Computed values

the gas-phase dissociative ionization e⁻ + BCl2(OPh) → BCl2⁺ + OPh + 2 e⁻; ωB97M-V//ωB97X-D3(BJ) (remark: not checked against measurements); thermodynamic threshold energy at 0 K: 12.20 eV
the gas-phase ion-pair formation e⁻ + ZnMe(OPh) → Zn(OPh)⁻ + CH3⁺ + e⁻; r2SCAN-D4//ωB97X-D3(BJ) (remark: not checked against measurements); thermodynamic threshold energy at 0 K: 10.97 eV
gas-phase ion-pair formation e⁻ + IrCp(CO) → Ir(CO)⁺ + Cp⁻ + e⁻; ωB97M-V//ωB97X-D3(BJ) (remark: not checked against measurements; a ground state's spin is unsure); thermodynamic threshold energy at 0 K: 9.80 eV
the gas-phase dissociative ionization e⁻ + TaCl4(OiPr) → TaCl4 + OiPr⁺ (rearranged) + 2 e⁻; PBE0-D3(BJ)//ωB97X-D3(BJ) (remark: not checked against measurements); thermodynamic threshold energy at 0 K: 9.75 eV